Calculated properties

Q: What does r2SCAN meta-GGA give for Co2Ta9S6 in P-62m?
A: The net magnetic moment μ is 0.0 Bohr magnetons per atom.

Q: What does r2SCAN+U+rVV10 give for K3V2Cl9 in P63/mmc?
A: The net magnetic moment μ is 0.3 Bohr magnetons per atom.

Q: What does r2SCAN meta-GGA give for VNiP in P-62m?
A: The net magnetic moment μ is 0.0 Bohr magnetons per atom.

Q: What does r2SCAN+rVV10 give for EuHgKSe3 in Cmcm?
A: The net magnetic moment μ is 0.0 Bohr magnetons per atom.

Task: estimate the r2SCAN meta-GGA result for CFePtY2 in P4/mmm.
Answer: net magnetic moment μ 0.0 Bohr magnetons per atom

Q: What does r2SCAN+U+rVV10 give for Br5MoTl in P-1?
A: The net magnetic moment μ is 0.3 Bohr magnetons per atom.

Task: estimate the r2SCAN+U+rVV10 result for Br5In2V in Fmm2.
Answer: net magnetic moment μ 0.0 Bohr magnetons per atom

Q: What does r2SCAN meta-GGA give for GdHTe in P-6m2?
A: The net magnetic moment μ is 0.0 Bohr magnetons per atom.

Q: What does r2SCAN+U give for Ge2MgNiO6 in P21/c?
A: The net magnetic moment μ is 0.0 Bohr magnetons per atom.

Task: estimate the r2SCAN meta-GGA result for MnNbSe4V in Cm.
Answer: net magnetic moment μ 0.0 Bohr magnetons per atom

Q: What does r2SCAN+U give for ZnCoSi2O6 in C2/c?
A: The net magnetic moment μ is 0.0 Bohr magnetons per atom.

Q: What does r2SCAN+U give for CuMg30NiO32 in P4/mmm?
A: The net magnetic moment μ is 0.0 Bohr magnetons per atom.

Q: What does r2SCAN meta-GGA give for tau-B6Ni23?
A: The net magnetic moment μ is 0.0 Bohr magnetons per atom.

Q: What does r2SCAN+rVV10 give for Ac2Cs3PaTe6 in C2/m?
A: The net magnetic moment μ is 0.0 Bohr magnetons per atom.

Q: What does r2SCAN meta-GGA give for Co4PtV in P6/mmm?
A: The net magnetic moment μ is 0.9 Bohr magnetons per atom.

Q: What does r2SCAN+U give for Fe3O12P3Sr in Imma?
A: The net magnetic moment μ is 0.0 Bohr magnetons per atom.

Q: What does r2SCAN+rVV10 give for CsCeFeSe3 in Cmcm?
A: The net magnetic moment μ is 0.5 Bohr magnetons per atom.

Task: estimate the r2SCAN+U result for Ca3Mn2O9Sb in P-1.
Answer: net magnetic moment μ 0.5 Bohr magnetons per atom

Q: What does r2SCAN+U give for Ba3NpO9Zr2 in P-3m1?
A: The net magnetic moment μ is 0.0 Bohr magnetons per atom.

Task: estimate the r2SCAN+U result for Br8Pu2Rb3 in C2/m.
Answer: net magnetic moment μ 0.8 Bohr magnetons per atom

Task: estimate the r2SCAN meta-GGA result for Ca2Ge3MnPd4 in P-4m2.
Answer: net magnetic moment μ 0.0 Bohr magnetons per atom

Q: What does r2SCAN meta-GGA give for VMnB3 in Cmcm?
A: The net magnetic moment μ is 0.0 Bohr magnetons per atom.

Task: estimate the r2SCAN meta-GGA result for FePd12Pt3 in P4/mmm.
Answer: net magnetic moment μ 0.5 Bohr magnetons per atom

Task: estimate the r2SCAN meta-GGA result for AlV5W4 in P4/mmm.
Answer: net magnetic moment μ 0.0 Bohr magnetons per atom

Q: What does r2SCAN meta-GGA give for Ti5AgZn4 in P4/mmm?
A: The net magnetic moment μ is 0.0 Bohr magnetons per atom.

Q: What does r2SCAN+U give for Ac3CuMn2O9 in P-3m1?
A: The net magnetic moment μ is 0.4 Bohr magnetons per atom.

Q: What does r2SCAN+U give for Ca3Mn3O12SrTi in Amm2?
A: The net magnetic moment μ is 0.0 Bohr magnetons per atom.

Q: What does r2SCAN meta-GGA give for CuHf2Mn in Fm-3m?
A: The net magnetic moment μ is 0.0 Bohr magnetons per atom.

Q: What does r2SCAN meta-GGA give for CuF6NaZn in P-31c?
A: The net magnetic moment μ is 0.2 Bohr magnetons per atom.

Task: estimate the r2SCAN meta-GGA result for MnNiSe3 in R-3.
Answer: net magnetic moment μ 0.6 Bohr magnetons per atom

Task: estimate the r2SCAN+rVV10 result for Pu2Rb2Se6Sn in C2/m.
Answer: net magnetic moment μ 0.9 Bohr magnetons per atom

Task: estimate the r2SCAN meta-GGA result for O17Si5SrYb4 in P21/m.
Answer: net magnetic moment μ 0.0 Bohr magnetons per atom